Compound	Symmetry	Theory	Result	experiment
Ni2Ge	Pnma	r2SCAN	calculated density 9.10 g cm⁻³; cohesive energy per atom 4.65 eV per atom; N(EF) 0.507 per eV per atom	-
ZrNBr	R-3m	r2SCAN+rVV10	calculated density 5.48 g cm⁻³; energy relative to competing phases -190 meV per atom; cohesive energy per atom 6.03 eV per atom	-
CoAl₃O₆	P2	r2SCAN	calculated density 4.61 g cm⁻³; energy relative to competing phases 21 meV per atom; cohesive energy per atom 6.05 eV per atom	-
HfCuGe₂	P4/nmm	r2SCAN	calculated density 9.98 g cm⁻³; energy relative to competing phases -3 meV per atom; cohesive energy per atom 4.94 eV per atom; N(EF) 0.38 per eV per atom	-
BaIrSi	P4/nmm	PBE	calculated density 6.97 g cm⁻³; energy relative to competing phases -27 meV per atom; cohesive energy per atom 5.33 eV per atom; N(EF) 0.74 per eV per atom	-
CaLaPd₆	P4/mmm	r2SCAN	calculated density 9.51 g cm⁻³; energy relative to competing phases 34 meV per atom; cohesive energy per atom 4.50 eV per atom; N(EF) 0.42 per eV per atom	-
niobium trisulphide (NbS₃)	P2₁/m	optB86b-vdW	calculated density 4.33 g cm⁻³; energy relative to competing phases 38 meV per atom; N(EF) 0.30 per eV per atom	NbS3 (distorted ZrSe3 type, P-1): density 4.143 g/cm³
CsC₆	R3̄m	r2SCAN+rVV10	calculated density 3.62 g cm⁻³; energy relative to competing phases -7 meV per atom; cohesive energy per atom 6.81 eV per atom; N(EF) 0.22 per eV per atom	-
ordered Cs₀.₅Li₁.₅Pt₃	P6̄2m	r2SCAN	calculated density 11.21 g cm⁻³; cohesive energy per atom 4.48 eV per atom; N(EF) 0.287 per eV per atom	-
sodium ferrate(V) (Na₃FeO₄)	C2/m	r2SCAN+U	calculated density 3.64 g cm⁻³; N(EF) 0.26 per eV per atom	-
YZr₃AlGe₃	Pmm2	r2SCAN	calculated density 6.31 g cm⁻³; cohesive energy per atom 5.36 eV per atom; N(EF) 0.461 per eV per atom	-
SrLaAl₄	Imm2	r2SCAN	calculated density 3.77 g cm⁻³; energy relative to competing phases 48 meV per atom; cohesive energy per atom 3.72 eV per atom; N(EF) 0.36 per eV per atom	-
SrCoN	Cmcm	r2SCAN+rVV10	calculated density 5.07 g cm⁻³; energy relative to competing phases 6 meV per atom; cohesive energy per atom 4.52 eV per atom	-
NiAs-type scandium monotelluride	-	r2SCAN+rVV10	calculated density 5.66 g cm⁻³; cohesive energy per atom 4.72 eV per atom; N(EF) 0.68 per eV per atom	density 5.65 g/cm³ (hexagonal, 298 K)
NbO2F	Amm2	r2SCAN+rVV10	calculated density 3.89 g cm⁻³; cohesive energy per atom 6.31 eV per atom	NbO2F (cubic, Pm-3m): density 4 g/cm³ (298 K)
KLaBe4N4	P4/nbm	r2SCAN	calculated density 3.57 g cm⁻³; energy relative to competing phases -42 meV per atom; cohesive energy per atom 5.08 eV per atom	-